We ran r2SCAN on Cr$_{3}$Pb$_{3}$STe$_{5}$ [Cm] and found that its average volume per atom is 28.0 A^3/atom. We ran SevenNet-0 (machine-learned potential) on BiCu$_{3}$In$_{2}$ [Amm2] and found that its average volume per atom is 20.3 A^3/atom.